First-principles data

bare Al(111), ordered monolayer of the alcohol C10H5F17O (R-OH → RO* + ½ H2, R = 1H,1H,2H,2H-perfluorodecyl), 2.9 molecules per nm², 1 per cell by rev-vdW-DF2 (remark: this kind of calculation missed its lab check) => SAM thickness (uncoated surface's top atom to molecules' top atom, H atoms excluded) 11.9 Å
uncoated rutile-phase TiO2(110), ordered monolayer of the carboxylic acid C13H26O2 (R-COOH → RCOO* + H*, R = dodecyl, H* on a surface anion), 5.23 molecules per nm², 2 per cell by rev-vdW-DF2 (remark: this kind of calculation missed its lab check; sensitive to the slab's thickness; not every molecule is bonded to the surface; protons moved, so the layer isn't quite the equation's product) => SAM thickness (uncoated surface's top atom to molecules' top atom, H atoms excluded) 16.0 Å
clean RuAl(110) surface, ordered monolayer of the thiol C11H24S (R-SH → RS* + ½ H2, R = undecyl), 5.32 molecules per nm², 2 per cell by rev-vdW-DF2 (remark: this kind of calculation missed its lab check; r2SCAN+rVV10's magnetism here may be an artefact) => SAM thickness (uncoated surface's top atom to molecules' top atom, H atoms excluded) 14.7 Å